{"compound": "TiTa2Ru3 intermetallic", "space_group": "P4/mmm", "method": "GGA-PBEsol", "mean density of states in a window of roughly ±0.2 eV centred on EF [states/eV per atom]": 0.873, "G_Hill [GPa]": 90.45, "VRH-averaged elastic modulus E [GPa]": 243.1, "C11 [GPa]": 403.6, "C12 [GPa]": 168.0, "C13 [GPa]": 210.9}
{"compound": "2H-CSi", "system": "initialized in the wurtzite phase", "method": "RPBE", "energy relative to the P63mc (form 1) phase [meV atom⁻¹]": 3.82}
{"compound": "BeSnS2 (beryllium tin sulfide)", "space_group": "P3m1", "method": "HSE06", "theoretical band gap [eV]": 1.15}
{"compound": "CuPt-ordered In0.5Al0.5P", "method": "GGA-PBEsol", "lowest zone-center optical phonon frequency (negative if imaginary) [1/cm]": 75.27, "direction-averaged lattice contribution to the thermal conductivity at 300 K [W m⁻¹ K⁻¹]": 35.42, "phonon thermal conductivity perpendicular to the c-axis at 300 K [W m⁻¹ K⁻¹]": 40.09, "c-axis κ_lat at 300 K [W m⁻¹ K⁻¹]": 26.08, "average lattice thermal conductivity of the isotopically pure crystal at 300 K [W m⁻¹ K⁻¹]": 35.55}